Simulation summary

Ce<sub>2</sub>Ni<sub>7</sub>Al<sub>3</sub> (No. 65); DFT-r2SCAN; volume: 14 Å³/atom